Computed values

gas-phase bond cleavage in SnO(OH)2⁻ yielding Sn(OH)2 + O⁻ was studied in ωB97M-V//ωB97X-D3(BJ) (remark: not checked against measurements), where its energy of dissociation at 0 K equals 3.03 eV.

Within ωB97M-V/SMD//B3LYP-D4, the aqueous cleavage of the Ge-Si bond of Ge(OSiH3)3-SiH3 (a cluster model of SiGe under its native oxide) by HF (3 further explicit waters, etchant at 1 mol/L, direct path with no adduct) (remark: this method missed its lab check) is found to have an electronic energy of the reactant complex relative to the isolated reactants of -34.3 kJ mol⁻¹, an electronic energy of the transition state relative to the separated reactants (Ge-F forms, Ge-Si breaks and 4 H transfers) of 145.7 kJ/mol and an electronic energy change from the isolated reactants to the product complex of -56.6 kJ mol⁻¹.

Sn on In's site at the antiphase boundary on (110) in InAs in F-43m (after sliding sideways from the ideal structure, charge +1) was studied in r2SCAN meta-GGA (remark: not checked against measurements; the reference site may not be converged), where its E_seg at the site nearest the fault plane, negative for binding equals -0.288 eV.

Within r2SCAN molecular dynamics, one impact of a neutral 36 eV Ar atom on graphite(0001) (incident along the normal, on a line that passes 0.70 Å from C at the top and 0.72 Å from C at the top, slab at 0 K, depths below the host's highest atom, negative above it) (remark: one trajectory, not a mean) is found to have a kinetic energy carried by the projectile 1 fs into the trajectory of 36.02 eV, a kinetic energy carried by the projectile 5.9 fs into the trajectory of 35.67 eV, a kinetic energy carried by the projectile 10.9 fs into the trajectory of 32.89 eV, a kinetic energy carried by the projectile 16.4 fs into the trajectory of 21.83 eV, a kinetic energy carried by the projectile 19 fs into the trajectory of 14.79 eV and a kinetic energy carried by the projectile 25.4 fs into the trajectory of 3.74 eV.

Within RPBE, Ge in Fd-3m (in tension along [110], other stresses relaxed) (remark: not checked against measurements) is found to have an engineering strain at the peak of the tensile stress–strain curve of 25 %.

Within DFT-LDA, Lu/Nb co-doped tetragonal ZrO2 (P42/nmc) with 3.12% Lu and 3.12% Nb on the cation sites (stress-free, one quasi-random Zr30LuNbO64 cell) (remark: not checked against measurements) is found to have an average ion-clamped dielectric constant ε_∞ of 5.61.

Within r2SCAN meta-GGA, vacancy-assisted diffusion of substitutional Si on Ag sites in 3C-Ag (path: the lowest for long-range travel) (remark: a rival form or path lies close; the same calculation in PBEsol missed its lab check) is found to have a minimum eigenvalue of ΔP_ij = P_ij(saddle) − ⟨P_ij(ground state)⟩, averaged over orientations, P being the elastic dipole tensor (positive for expansion) of 0.1 eV, a second-largest eigenvalue of the migration dipole tensor P_sad − ⟨P_gs⟩, ground state averaged over its orientations, positive sign for dilation of 1.9 eV and a max. principal value of the migration dipole tensor, transition state minus orientational average of the ground state (> 0 for expansion) of 3.7 eV.

Ni(CH3CH(CH3)NCHCNCH(CH3)CH3) adsorbed on Si-terminated NiSi2(111) was studied in optB88-vdW//rev-vdW-DF2 (remark: the same calculation in rev-vdW-DF2 missed its lab check), where its formation energy referenced to solid Ni and gas-phase CH4, NH3 and H2 equals 6.17 eV.

a threefold-coordinated Si atom (O_3≡Si•) near the interface of SiO2 on polar 4H-SiC faces (4.6 Å into the amorphous SiO2 from interface 1, the Si face, (0001), of 4H-SiC against SiO2, total charge 0, reaction: Si• + HF → Si-F + H) was studied in HSE06 hybrid DFT (remark: one path at one site in one model; the released atom ends up bonded, not free; an end point may not be fully relaxed; the reactants have a lower arrangement; not checked against measurements), where its reaction energy equals -3.12 eV.

Migration of the O interstitial in TiAlN2 in I41/amd (at rest O takes a site of N and pushes that atom out, at the highest saddle for diffusion within the (001) plane, O next to 1 Al and 2 Ti and 2 N, host N displaced off the lattice sites) was studied in r2SCAN meta-GGA, where its lower local-mode energy ħω_⊥ of oxygen transverse to the path (frozen host) equals 72 meV and its higher O vibrational frequency ħω normal to the jump path in a rigid host lattice equals 93 meV.

the gas-phase reaction Lu(OtBu)3 → Lu(OtBu)2 + OtBu was studied in PBE0-D3(BJ) (remark: not checked against measurements), where its BDE at 298 K equals 429.3 kJ mol⁻¹ and its reaction entropy change at 298 K, 1 bar equals 161 J/(mol K).

solid Al2(C8H5F3NO)2(OtBu)4 (C8H5F3NO has SMILES [O-]C(=Cc1ccccn1)C(F)(F)F) (molecular crystal, space group P21/c, 4 formula units per primitive cell) was studied in rev-vdW-DF2, where its ρ equals 1.340 g/cm^3 and its unit cell dimension along the unique axis equals 19.898 Å.